Simulation summary

1. AlCTa2 (R3m, no. 160), lattice parameters set to Ta2InC values: HSE06 hybrid DFT N(E) within ~0.2 eV of E_F 0.316 states/eV per atom, mean Fermi speed 6.241 10⁵ m/s